Relaxed structures from a DFT study of B on Si's site at the Si core of the basal 90° Shockley partial in SiC (P63mc)

They can include metastable forms and reference structures, such as a clean host or a free molecule. Learned potentials proposed many of the starting structures, and made any amorphous part.

The defect in the dipole's cell (BC448Si447, charge -1), relaxed in r2SCAN:
896
Lattice="19.5304 -20.1947 -1.4829 17.7455 20.1947 1.5496 0 0 12.3107" pbc="T T T"
C 7.011 -2.981 -0.084
Si 5.333 -2.256 -0.104
C 19.101 -17.97 -0.036
Si 20.898 -17.346 -0.036
C 20.983 -15.451 -0.012
C 15.687 -15.424 -0.015
Si 17.459 -14.802 -0.01
Si 22.775 -14.827 -0.005
C 17.499 -12.908 0.013
C 22.814 -12.921 0.022
Si 15.734 -12.277 0.014
Si 21.041 -12.286 0.02
Si 26.389 -12.313 0.046
C 10.427 -10.422 0.023
C 15.736 -10.397 0.033
C 21.052 -10.39 0.04
Si 13.961 -9.781 0.033
Si 19.272 -9.759 0.041
Si 24.619 -9.745 0.049
C 8.648 -7.955 0.006
Si 10.42 -7.361 0.038
C 31.812 -5.316 0.027
Si 6.935 -4.856 -0.033
Si 28.179 -4.569 0.036
C 33.735 -2.81 -0.009
C 28.17 -2.602 0
Si 31.964 -2.147 -0.024
C 26.399 -10.395 0.052
C 13.942 -7.901 0.052
C 19.251 -7.862 0.061
C 24.616 -7.829 0.065
C 29.972 -7.824 0.052
Si 15.696 -7.259 0.061
Si 21.023 -7.227 0.067
Si 26.399 -7.172 0.066
C 10.413 -5.51 0.062
C 15.645 -5.375 0.086
C 20.969 -5.336 0.088
C 26.384 -5.254 0.08
Si 12.139 -4.821 0.085
Si 17.393 -4.726 0.091
Si 22.739 -4.685 0.095
C 12.085 -2.935 0.133
C 17.278 -2.834 0.116
C 22.622 -2.794 0.125
Si 15.484 -2.219 0.126
Si 20.797 -2.181 0.12
Si 26.224 -2.063 0.132
C 20.58 -0.302 0.139
Si 18.777 0.325 0.13
Si 10.321 -2.41 0.157
C 15.257 -0.334 0.153
Si 13.431 0.278 0.199
Si 24.076 0.423 0.194
C 25.845 -0.227 0.3
C 9.898 -0.575 0.453
C 8.31 -0.56 1.1
C 29.614 -0.192 1.301
C 4.437 -2.877 1.447
Si 7.891 -2.394 1.441
Si 2.713 -2.215 1.449
C 2.931 -0.319 1.41
Si 4.759 0.291 1.363
Si 31.401 0.389 1.424
C 4.938 2.183 1.428
Si 6.778 2.767 1.438
Si 18.24 -17.333 1.505
C 23.656 -15.472 1.53
C 18.327 -15.441 1.526
Si 14.827 -14.778 1.526
Si 20.108 -14.812 1.531
C 14.856 -12.894 1.549
Si 13.088 -12.275 1.549
Si 7.767 -7.355 1.538
C 7.78 -5.497 1.521
C 30.998 -2.757 1.529
Si 34.667 -2.184 1.524
Si 29.205 -2.043 1.498
C 34.878 -0.291 1.487
Si 36.68 0.333 1.498
C 31.581 2.276 1.497
C 26.368 2.429 1.538
Si 33.352 2.882 1.511
Si 28.114 3.018 1.504
C 6.82 4.676 1.494
C 28.175 4.869 1.54
Si 29.937 5.446 1.536
Si 10.429 10.44 1.544
C 15.8 12.31 1.53
C 21.1 12.281 1.534
Si 17.585 12.931 1.527
Si 22.872 12.883 1.535
Si 12.241 12.977 1.528
C 17.644 14.824 1.505
C 22.909 14.761 1.511
Si 14.097 15.487 1.502
Si 19.435 15.45 1.5
C 19.554 17.349 1.468
Si 17.81 17.995 1.468
C 20.151 -12.913 1.555
C 25.488 -12.945 1.577
Si 18.381 -12.283 1.555
Si 23.712 -12.294 1.567
C 13.088 -10.407 1.568
C 18.389 -10.394 1.575
C 23.725 -10.388 1.584
Si 11.311 -9.812 1.564
Si 16.613 -9.765 1.576
Si 21.942 -9.752 1.583
Si 27.291 -9.744 1.594
C 11.302 -7.948 1.577
C 16.589 -7.875 1.597
C 21.928 -7.849 1.602
C 27.296 -7.817 1.601
Si 13.053 -7.301 1.593
Si 18.353 -7.241 1.603
Si 23.707 -7.205 1.607
Si 29.079 -7.167 1.589
C 13.02 -5.426 1.62
C 18.296 -5.354 1.626
C 23.666 -5.308 1.627
C 29.092 -5.234 1.577
Si 9.543 -4.921 1.602
Si 14.753 -4.753 1.63
Si 20.055 -4.71 1.632
Si 30.922 -4.656 1.562
Si 25.446 -4.638 1.631
C 10.512 2.084 1.649
C 21.272 2.233 1.638
Si 12.307 2.768 1.648
Si 17.709 2.837 1.64
Si 23.033 2.878 1.617
C 12.238 4.672 1.605
C 17.617 4.726 1.612
C 22.923 4.762 1.611
Si 8.627 5.287 1.561
Si 14.023 5.331 1.604
Si 19.385 5.363 1.607
Si 24.681 5.393 1.568
C 8.636 7.22 1.555
C 13.992 7.239 1.579
C 19.34 7.257 1.584
C 24.647 7.283 1.572
C 29.952 7.318 1.558
Si 12.205 7.865 1.57
Si 17.561 7.878 1.579
Si 22.876 7.882 1.578
Si 28.173 7.908 1.558
C 12.206 9.778 1.551
C 17.551 9.771 1.557
C 22.858 9.76 1.562
Si 15.777 10.407 1.551
Si 21.092 10.391 1.556
Si 26.396 10.373 1.565
C 9.558 -3.089 1.667
C 14.653 -2.86 1.662
C 19.936 -2.819 1.656
C 25.352 -2.743 1.667
Si 12.869 -2.262 1.682
Si 18.129 -2.199 1.656
Si 23.492 -2.139 1.664
C 17.923 -0.315 1.67
C 23.228 -0.265 1.712
Si 16.111 0.309 1.683
Si 21.432 0.346 1.678
C 15.942 2.202 1.651
C 12.579 -0.378 1.764
Si 10.707 0.184 1.892
Si 26.599 0.593 1.853
Si 7.493 0.205 2.747
Si 28.811 0.562 2.795
C 5.62 -0.361 2.874
C 19.1 -17.97 3.042
Si 20.898 -17.346 3.041
Si 6.935 -4.856 3.045
C 7.011 -2.981 2.993
Si 5.333 -2.256 2.973
C 32.234 -0.261 2.976
Si 2.071 0.32 2.957
Si 34.03 0.35 3.021
C 7.686 2.104 2.967
C 2.239 2.212 2.981
C 34.201 2.24 3.047
C 28.988 2.404 3.03
Si 4.054 2.826 2.975
Si 30.748 2.945 3.038
Si 5.93 5.333 3.034
C 14.975 14.842 3.044
C 20.289 14.806 3.044
Si 22.07 15.419 3.04
Si 16.777 15.466 3.039
C 16.894 17.363 3.013
C 20.982 -15.451 3.066
C 15.686 -15.424 3.062
Si 17.458 -14.802 3.068
Si 22.775 -14.827 3.073
C 17.498 -12.908 3.09
C 22.814 -12.921 3.1
Si 15.734 -12.277 3.091
Si 21.041 -12.286 3.098
Si 26.389 -12.313 3.123
C 10.428 -10.418 3.102
C 15.736 -10.397 3.111
C 21.052 -10.39 3.118
C 26.399 -10.395 3.13
Si 13.961 -9.781 3.111
Si 19.272 -9.759 3.119
Si 24.619 -9.745 3.127
C 8.648 -7.955 3.083
C 13.942 -7.901 3.129
C 19.251 -7.862 3.139
C 24.616 -7.828 3.143
C 29.972 -7.824 3.129
Si 10.42 -7.361 3.115
Si 15.696 -7.259 3.139
Si 21.023 -7.227 3.144
Si 26.399 -7.172 3.144
C 10.413 -5.51 3.139
C 31.812 -5.315 3.104
Si 28.178 -4.569 3.113
C 33.735 -2.81 3.069
C 28.169 -2.599 3.077
Si 31.964 -2.146 3.053
Si 9.546 2.691 3.139
Si 25.574 2.969 3.128
C 9.528 4.626 3.119
C 14.937 4.71 3.149
C 25.544 4.832 3.135
C 30.809 4.818 3.07
Si 11.322 5.296 3.133
Si 16.714 5.352 3.145
Si 22.039 5.377 3.141
Si 27.296 5.46 3.086
C 11.311 7.22 3.111
C 16.672 7.252 3.121
C 21.997 7.266 3.122
C 27.295 7.324 3.101
Si 9.531 7.867 3.095
Si 14.886 7.872 3.115
Si 20.224 7.88 3.118
Si 25.518 7.899 3.107
C 9.537 9.789 3.083
C 14.882 9.772 3.093
C 20.208 9.766 3.098
C 25.51 9.767 3.105
Si 13.105 10.417 3.087
Si 18.44 10.402 3.092
Si 23.739 10.38 3.098
C 13.126 12.329 3.07
C 18.457 12.299 3.069
C 23.739 12.256 3.079
Si 14.919 12.945 3.065
Si 20.235 12.916 3.068
C 15.645 -5.375 3.164
C 20.97 -5.336 3.166
C 26.384 -5.254 3.158
Si 12.139 -4.821 3.163
Si 17.394 -4.726 3.169
Si 22.74 -4.685 3.171
C 12.085 -2.935 3.211
C 17.279 -2.834 3.193
C 22.624 -2.792 3.2
Si 10.321 -2.41 3.234
Si 15.484 -2.219 3.203
Si 20.797 -2.181 3.196
Si 26.224 -2.059 3.203
C 15.257 -0.334 3.231
C 20.581 -0.3 3.214
Si 18.777 0.325 3.206
C 13.248 2.17 3.2
C 18.615 2.217 3.181
C 23.867 2.265 3.191
Si 15.024 2.817 3.184
Si 20.375 2.851 3.172
C 20.279 4.738 3.15
Si 13.431 0.278 3.276
Si 24.05 0.381 3.269
C 25.844 -0.209 3.367
C 9.898 -0.575 3.53
C 8.31 -0.56 4.178
C 29.612 -0.189 4.374
Si 4.759 0.291 4.441
C 4.437 -2.877 4.524
Si 7.891 -2.394 4.519
Si 2.713 -2.215 4.527
C 2.931 -0.319 4.487
Si 31.401 0.389 4.499
C 4.938 2.183 4.506
Si 6.778 2.767 4.515
C 19.554 17.349 4.546
Si 17.809 17.995 4.546
C 18.006 19.892 4.519
Si 18.238 -17.333 4.583
C 23.656 -15.472 4.608
C 18.326 -15.441 4.604
Si 14.828 -14.778 4.605
Si 20.107 -14.812 4.609
C 14.856 -12.894 4.627
C 20.15 -12.913 4.632
Si 13.088 -12.274 4.629
Si 18.381 -12.283 4.633
Si 23.712 -12.294 4.645
C 13.088 -10.406 4.646
Si 11.311 -9.81 4.644
Si 7.767 -7.355 4.616
C 7.78 -5.497 4.599
Si 30.922 -4.655 4.64
C 30.997 -2.756 4.606
Si 34.667 -2.184 4.601
Si 29.205 -2.043 4.575
C 34.878 -0.29 4.565
Si 36.68 0.333 4.576
C 31.576 2.277 4.572
Si 33.35 2.882 4.586
Si 28.157 3.021 4.597
C 6.82 4.676 4.571
C 28.176 4.87 4.619
Si 8.627 5.287 4.639
Si 29.943 5.449 4.615
C 8.636 7.22 4.633
C 29.953 7.32 4.637
Si 12.205 7.865 4.648
Si 28.177 7.917 4.639
C 12.206 9.778 4.628
C 17.551 9.771 4.635
C 22.856 9.765 4.64
Si 10.429 10.441 4.621
Si 15.777 10.407 4.628
Si 21.09 10.394 4.633
Si 26.396 10.374 4.642
C 15.8 12.31 4.607
C 21.1 12.282 4.611
Si 17.585 12.931 4.604
Si 22.872 12.883 4.612
Si 12.241 12.977 4.606
C 17.644 14.824 4.582
C 22.909 14.762 4.588
Si 14.097 15.487 4.58
Si 19.435 15.45 4.577
C 25.488 -12.945 4.655
C 18.388 -10.394 4.653
C 23.725 -10.388 4.661
Si 16.612 -9.765 4.654
Si 21.942 -9.752 4.661
Si 27.291 -9.744 4.672
C 11.302 -7.947 4.655
C 16.589 -7.875 4.674
C 21.929 -7.849 4.68
C 27.296 -7.816 4.679
Si 13.053 -7.3 4.671
Si 18.353 -7.241 4.681
Si 23.707 -7.204 4.685
Si 29.079 -7.166 4.667
C 13.02 -5.426 4.698
C 18.296 -5.354 4.704
C 23.666 -5.306 4.705
C 29.092 -5.234 4.654
Si 9.543 -4.921 4.68
Si 14.753 -4.753 4.707
Si 20.056 -4.71 4.709
Si 25.447 -4.637 4.707
C 9.558 -3.089 4.744
C 14.653 -2.86 4.74
C 19.937 -2.818 4.733
C 25.353 -2.739 4.743
Si 18.129 -2.199 4.733
Si 23.489 -2.148 4.744
C 17.924 -0.314 4.747
C 10.512 2.084 4.726
C 15.943 2.202 4.727
C 21.252 2.232 4.724
C 26.424 2.394 4.702
Si 12.307 2.768 4.726
Si 17.71 2.837 4.716
Si 22.994 2.878 4.718
C 12.238 4.672 4.682
C 17.617 4.726 4.689
C 22.922 4.762 4.689
Si 14.024 5.331 4.681
Si 19.385 5.363 4.684
Si 24.667 5.425 4.669
C 13.992 7.239 4.657
C 19.34 7.257 4.661
C 24.643 7.299 4.655
Si 17.561 7.878 4.656
Si 22.871 7.89 4.656
Si 12.869 -2.262 4.76
C 12.579 -0.378 4.842
C 23.221 -0.274 4.796
Si 16.111 0.309 4.76
Si 21.424 0.343 4.758
Si 10.707 0.184 4.97
Si 26.618 0.552 4.952
Si 7.493 0.205 5.825
Si 28.824 0.552 5.883
C 5.62 -0.361 5.952
Si 2.071 0.32 6.035
C 7.686 2.104 6.045
C 19.1 -17.97 6.119
Si 20.898 -17.346 6.119
C 20.982 -15.451 6.143
C 15.686 -15.424 6.141
Si 17.458 -14.802 6.146
Si 6.935 -4.856 6.123
C 7.011 -2.981 6.071
C 33.734 -2.81 6.146
Si 5.333 -2.256 6.051
Si 31.964 -2.146 6.131
C 32.232 -0.26 6.053
Si 34.029 0.35 6.098
C 2.239 2.212 6.058
C 34.198 2.24 6.125
C 29 2.398 6.12
Si 4.054 2.826 6.053
Si 30.757 2.943 6.122
C 30.809 4.817 6.15
Si 5.93 5.333 6.111
C 13.126 12.329 6.147
C 18.457 12.299 6.147
Si 14.92 12.945 6.143
Si 20.235 12.916 6.146
C 14.975 14.842 6.122
C 20.289 14.806 6.121
Si 22.07 15.419 6.118
Si 16.777 15.466 6.117
C 16.894 17.363 6.091
Si 22.775 -14.827 6.151
C 17.498 -12.908 6.168
C 22.814 -12.921 6.177
Si 15.733 -12.278 6.17
Si 21.041 -12.286 6.176
Si 26.389 -12.313 6.201
C 10.428 -10.418 6.18
C 15.736 -10.397 6.189
C 21.052 -10.39 6.195
C 26.399 -10.395 6.207
Si 13.961 -9.781 6.189
Si 19.272 -9.759 6.196
Si 24.619 -9.744 6.205
C 8.648 -7.955 6.161
C 13.942 -7.901 6.207
C 19.251 -7.862 6.216
C 24.616 -7.828 6.22
C 29.972 -7.824 6.207
Si 10.42 -7.361 6.194
Si 15.696 -7.259 6.216
Si 21.023 -7.227 6.222
Si 26.399 -7.171 6.222
C 10.413 -5.51 6.218
C 15.646 -5.375 6.241
C 20.969 -5.336 6.244
C 26.383 -5.252 6.236
C 31.812 -5.315 6.182
Si 12.139 -4.821 6.24
Si 17.394 -4.726 6.247
Si 28.179 -4.569 6.191
C 28.169 -2.598 6.156
Si 9.546 2.691 6.217
C 9.528 4.626 6.196
C 14.938 4.71 6.227
C 20.278 4.738 6.229
C 25.544 4.833 6.214
Si 11.322 5.296 6.211
Si 16.714 5.352 6.223
Si 22.035 5.38 6.223
Si 27.298 5.463 6.169
C 11.311 7.22 6.188
C 16.672 7.251 6.199
C 21.996 7.267 6.2
C 27.294 7.326 6.178
Si 9.531 7.867 6.172
Si 14.887 7.872 6.192
Si 20.222 7.881 6.197
Si 25.518 7.907 6.19
C 9.537 9.79 6.161
C 14.882 9.772 6.171
C 20.207 9.767 6.176
C 25.511 9.771 6.184
Si 13.105 10.417 6.164
Si 18.439 10.402 6.17
Si 23.738 10.382 6.176
C 23.739 12.257 6.157
Si 22.739 -4.686 6.251
C 12.085 -2.935 6.288
C 17.279 -2.834 6.271
C 22.623 -2.795 6.281
Si 10.321 -2.41 6.312
Si 15.484 -2.218 6.281
Si 20.797 -2.182 6.275
Si 26.223 -2.065 6.287
C 15.258 -0.333 6.309
C 20.579 -0.301 6.295
Si 18.775 0.325 6.285
C 13.249 2.17 6.277
C 18.609 2.216 6.261
C 23.866 2.263 6.268
Si 15.025 2.817 6.262
Si 20.364 2.852 6.258
Si 25.57 2.97 6.253
Si 13.431 0.278 6.354
Si 24.048 0.376 6.35
C 25.84 -0.214 6.453
C 9.898 -0.575 6.608
C 8.31 -0.56 7.256
C 29.618 -0.192 7.458
Si 4.759 0.291 7.519
C 4.437 -2.877 7.602
Si 7.891 -2.394 7.597
Si 2.713 -2.215 7.605
C 2.931 -0.319 7.565
C 34.877 -0.29 7.642
Si 31.404 0.388 7.58
C 4.938 2.183 7.583
Si 6.778 2.767 7.593
C 6.82 4.676 7.649
C 19.554 17.349 7.623
Si 17.809 17.995 7.624
C 18.005 19.891 7.597
Si 18.239 -17.333 7.66
C 23.656 -15.471 7.686
C 18.326 -15.441 7.681
Si 14.826 -14.779 7.684
Si 20.108 -14.812 7.686
C 14.855 -12.895 7.705
C 20.151 -12.913 7.71
C 25.488 -12.945 7.732
Si 13.087 -12.276 7.708
Si 18.381 -12.283 7.711
Si 23.712 -12.294 7.722
C 13.088 -10.407 7.724
C 18.389 -10.394 7.731
C 23.725 -10.388 7.739
Si 11.311 -9.813 7.723
Si 16.613 -9.765 7.732
Si 21.942 -9.752 7.739
Si 27.291 -9.744 7.75
C 11.302 -7.948 7.733
Si 7.767 -7.355 7.694
Si 13.053 -7.301 7.748
Si 29.079 -7.166 7.745
C 7.78 -5.497 7.676
C 29.092 -5.233 7.732
Si 30.923 -4.656 7.718
C 30.998 -2.757 7.684
Si 34.667 -2.184 7.679
Si 29.206 -2.045 7.655
Si 36.68 0.333 7.654
C 31.576 2.276 7.656
Si 33.349 2.882 7.667
Si 28.156 3.019 7.687
C 28.176 4.869 7.697
Si 8.627 5.287 7.716
Si 29.943 5.448 7.695
C 8.636 7.22 7.71
C 13.992 7.239 7.734
C 19.341 7.257 7.739
C 24.643 7.299 7.734
C 29.953 7.319 7.714
Si 12.205 7.865 7.725
Si 17.561 7.878 7.734
Si 22.871 7.89 7.736
Si 28.177 7.916 7.719
C 12.206 9.779 7.706
C 17.551 9.77 7.712
C 22.856 9.765 7.718
Si 10.429 10.441 7.699
Si 15.777 10.407 7.706
Si 21.09 10.394 7.712
Si 26.396 10.373 7.723
C 15.8 12.31 7.685
C 21.1 12.282 7.689
Si 17.585 12.931 7.682
Si 22.872 12.883 7.69
Si 12.241 12.977 7.683
C 17.644 14.824 7.66
C 22.909 14.762 7.666
Si 14.097 15.487 7.657
Si 19.435 15.451 7.655
C 16.589 -7.875 7.752
C 21.929 -7.848 7.758
C 27.296 -7.816 7.757
Si 18.353 -7.241 7.758
Si 23.707 -7.204 7.763
C 13.02 -5.426 7.775
C 18.296 -5.354 7.781
C 23.666 -5.306 7.784
Si 9.543 -4.921 7.758
Si 14.753 -4.753 7.785
Si 20.056 -4.71 7.788
Si 25.446 -4.636 7.788
C 9.558 -3.089 7.822
C 14.653 -2.86 7.817
C 19.936 -2.818 7.812
C 25.353 -2.738 7.826
Si 12.869 -2.262 7.837
Si 18.129 -2.199 7.812
Si 23.489 -2.148 7.826
C 17.924 -0.314 7.827
Si 16.111 0.309 7.839
Si 21.424 0.343 7.839
C 10.512 2.084 7.804
C 15.943 2.202 7.807
C 21.252 2.231 7.802
C 26.422 2.395 7.808
Si 12.307 2.768 7.803
Si 17.71 2.837 7.798
Si 22.994 2.878 7.806
C 12.238 4.672 7.76
C 17.618 4.726 7.768
C 22.921 4.762 7.766
Si 14.024 5.331 7.759
Si 19.385 5.363 7.765
Si 24.666 5.426 7.757
C 12.579 -0.378 7.92
C 23.221 -0.274 7.877
Si 10.707 0.184 8.047
Si 26.619 0.553 8.04
Si 7.493 0.205 8.902
C 5.62 -0.361 9.029
Si 28.822 0.551 8.963
C 7.011 -2.981 9.149
Si 5.333 -2.256 9.129
C 32.233 -0.261 9.133
Si 2.071 0.32 9.113
C 7.686 2.104 9.122
C 2.239 2.212 9.136
Si 4.054 2.826 9.13
C 19.101 -17.97 9.197
Si 20.898 -17.346 9.196
C 20.983 -15.451 9.221
C 15.687 -15.425 9.218
Si 17.458 -14.802 9.223
Si 22.775 -14.827 9.228
C 17.499 -12.908 9.245
Si 15.734 -12.278 9.247
C 8.648 -7.955 9.238
Si 6.935 -4.856 9.2
C 33.735 -2.81 9.224
C 28.169 -2.599 9.234
Si 31.964 -2.147 9.21
Si 34.03 0.35 9.176
C 34.201 2.24 9.202
C 28.987 2.395 9.211
Si 30.747 2.942 9.207
C 30.807 4.816 9.229
Si 5.93 5.333 9.189
C 9.537 9.79 9.238
C 14.882 9.772 9.249
Si 13.105 10.418 9.242
Si 18.44 10.402 9.248
C 13.126 12.329 9.225
C 18.457 12.299 9.225
C 23.739 12.256 9.235
Si 14.919 12.945 9.22
Si 20.235 12.916 9.223
C 14.975 14.842 9.2
C 20.289 14.806 9.199
Si 22.07 15.419 9.196
Si 16.777 15.466 9.195
C 16.894 17.363 9.168
C 22.814 -12.921 9.255
Si 21.041 -12.286 9.253
Si 26.389 -12.313 9.279
C 10.427 -10.423 9.259
C 15.736 -10.397 9.266
C 21.052 -10.39 9.273
C 26.399 -10.395 9.285
Si 13.961 -9.781 9.267
Si 19.272 -9.759 9.274
Si 24.619 -9.745 9.282
C 13.942 -7.901 9.285
C 19.251 -7.862 9.294
C 24.616 -7.828 9.298
C 29.972 -7.824 9.284
Si 10.42 -7.361 9.271
Si 15.696 -7.259 9.294
Si 21.023 -7.227 9.3
Si 26.399 -7.172 9.3
C 10.413 -5.51 9.295
C 15.645 -5.375 9.319
C 20.97 -5.336 9.322
C 26.384 -5.253 9.314
C 31.812 -5.316 9.26
Si 12.139 -4.821 9.318
Si 17.394 -4.726 9.325
Si 22.739 -4.685 9.33
Si 28.178 -4.569 9.269
C 17.279 -2.834 9.349
C 18.615 2.217 9.342
C 23.866 2.265 9.346
Si 9.546 2.691 9.294
Si 15.024 2.817 9.34
Si 20.375 2.851 9.344
C 9.528 4.626 9.274
C 14.937 4.71 9.305
C 20.28 4.738 9.308
C 25.543 4.832 9.293
Si 11.322 5.296 9.289
Si 16.714 5.352 9.301
Si 22.04 5.377 9.306
Si 27.296 5.46 9.252
C 11.311 7.22 9.266
C 16.672 7.252 9.276
C 21.997 7.266 9.278
C 27.295 7.323 9.255
Si 9.531 7.867 9.25
Si 14.886 7.872 9.27
Si 20.224 7.88 9.275
Si 25.518 7.899 9.274
C 20.208 9.766 9.254
C 25.51 9.767 9.263
Si 23.739 10.38 9.255
C 12.085 -2.935 9.366
C 22.623 -2.792 9.361
Si 10.321 -2.41 9.39
Si 15.484 -2.219 9.359
Si 20.797 -2.181 9.355
Si 26.225 -2.057 9.371
C 15.257 -0.334 9.386
C 20.581 -0.3 9.375
Si 13.431 0.278 9.432
Si 18.777 0.325 9.365
Si 24.05 0.382 9.432
C 13.248 2.17 9.355
Si 25.572 2.97 9.379
C 25.845 -0.204 9.542
C 9.898 -0.575 9.686
C 8.31 -0.56 10.333
C 29.613 -0.194 10.536
C 2.931 -0.319 10.643
Si 4.759 0.291 10.596
Si 18.24 -17.333 10.738
C 4.437 -2.877 10.68
Si 7.891 -2.394 10.674
Si 2.713 -2.215 10.682
Si 29.205 -2.045 10.734
C 34.878 -0.291 10.72
Si 36.68 0.333 10.732
Si 31.401 0.388 10.658
C 4.938 2.183 10.661
C 31.581 2.275 10.732
Si 6.778 2.767 10.67
Si 33.352 2.881 10.744
C 6.82 4.676 10.727
C 17.644 14.824 10.738
C 22.909 14.761 10.744
Si 14.098 15.487 10.735
Si 19.435 15.45 10.733
C 19.554 17.349 10.701
Si 17.809 17.995 10.701
C 18.005 19.891 10.675
C 23.656 -15.471 10.763
C 18.327 -15.441 10.759
Si 14.827 -14.778 10.76
Si 20.108 -14.812 10.764
C 14.856 -12.894 10.782
C 20.151 -12.913 10.788
C 25.488 -12.945 10.81
Si 13.088 -12.276 10.784
Si 18.381 -12.283 10.788
Si 23.712 -12.294 10.8
C 13.088 -10.407 10.801
C 18.389 -10.394 10.808
C 23.725 -10.388 10.817
Si 11.311 -9.813 10.799
Si 16.613 -9.765 10.809
Si 21.942 -9.752 10.816
Si 27.291 -9.744 10.827
C 11.302 -7.948 10.81
C 16.589 -7.875 10.83
C 21.929 -7.849 10.835
C 27.296 -7.817 10.834
Si 7.767 -7.356 10.771
Si 13.053 -7.301 10.826
Si 18.353 -7.241 10.836
Si 23.707 -7.204 10.84
Si 29.079 -7.167 10.822
C 7.78 -5.498 10.754
C 29.092 -5.235 10.809
Si 9.543 -4.921 10.835
Si 30.923 -4.656 10.796
C 30.998 -2.758 10.762
Si 34.667 -2.184 10.757
Si 28.114 3.018 10.784
C 12.238 4.672 10.838
C 17.617 4.726 10.845
C 22.923 4.762 10.844
C 28.175 4.868 10.776
Si 8.627 5.287 10.794
Si 14.023 5.331 10.837
Si 19.385 5.363 10.842
Si 29.937 5.445 10.775
C 8.636 7.22 10.788
C 13.992 7.239 10.812
C 19.34 7.257 10.817
C 24.647 7.284 10.818
C 29.952 7.318 10.793
Si 12.205 7.865 10.803
Si 17.561 7.878 10.812
Si 22.876 7.882 10.815
Si 28.173 7.908 10.8
C 12.206 9.778 10.784
C 17.551 9.771 10.79
C 22.858 9.76 10.796
Si 10.429 10.441 10.777
Si 15.777 10.407 10.784
Si 21.092 10.391 10.789
Si 26.396 10.373 10.8
C 15.8 12.31 10.763
C 21.1 12.281 10.767
Si 17.585 12.931 10.76
Si 22.872 12.883 10.768
Si 12.241 12.977 10.761
C 13.02 -5.426 10.853
C 18.296 -5.354 10.859
C 23.666 -5.307 10.861
Si 14.753 -4.753 10.863
Si 20.055 -4.71 10.865
Si 25.446 -4.637 10.864
C 9.558 -3.089 10.9
C 14.653 -2.86 10.895
C 19.935 -2.819 10.889
C 25.352 -2.741 10.902
Si 12.869 -2.262 10.915
Si 18.129 -2.199 10.889
Si 23.491 -2.14 10.906
C 17.923 -0.315 10.904
Si 16.111 0.309 10.916
Si 21.431 0.346 10.919
C 10.512 2.084 10.882
C 15.942 2.202 10.884
C 21.272 2.234 10.888
Si 12.307 2.768 10.881
Si 17.709 2.837 10.875
Si 23.034 2.878 10.909
Si 24.681 5.394 10.859
C 12.579 -0.378 10.998
C 23.227 -0.265 10.961
C 26.364 2.44 10.975
Si 10.707 0.184 11.125
Si 26.598 0.603 11.139
Si 7.493 0.205 11.98
Si 28.817 0.56 12.037
C 5.62 -0.361 12.107
C 32.233 -0.261 12.21
Si 2.071 0.32 12.19
C 7.686 2.104 12.2
C 2.24 2.212 12.213
Si 4.054 2.826 12.208
C 16.894 17.363 12.246
Si 34.03 0.35 12.254
C 34.202 2.24 12.28
C 29.006 2.4 12.277
Si 30.754 2.945 12.278
C 30.811 4.817 12.305
Si 5.93 5.333 12.267
Si 27.265 5.429 12.326
C 11.311 7.22 12.344
C 27.286 7.308 12.333
Si 9.531 7.867 12.328
Si 14.886 7.872 12.348
Si 25.519 7.901 12.346
C 9.537 9.789 12.316
C 14.882 9.772 12.326
C 20.208 9.766 12.331
C 25.511 9.768 12.339
Si 13.105 10.417 12.32
Si 18.44 10.402 12.325
Si 23.739 10.379 12.332
C 13.126 12.329 12.302
C 18.457 12.299 12.303
C 23.739 12.256 12.312
Si 14.919 12.945 12.298
Si 20.235 12.915 12.301
C 14.975 14.842 12.277
C 20.289 14.806 12.277
Si 22.07 15.419 12.273
Si 16.777 15.466 12.273
C 13.248 2.17 12.433
C 18.613 2.216 12.417
C 23.989 2.316 12.424
Si 9.546 2.691 12.372
Si 15.024 2.817 12.417
Si 20.372 2.851 12.413
B 25.561 2.985 12.411
C 9.528 4.626 12.351
C 14.937 4.71 12.382
C 20.278 4.738 12.384
C 25.545 4.717 12.372
Si 11.322 5.296 12.366
Si 16.714 5.352 12.378
Si 22.039 5.376 12.379
C 16.672 7.252 12.354
C 21.995 7.265 12.355
Si 20.224 7.88 12.352
C 18.006 19.891 13.752
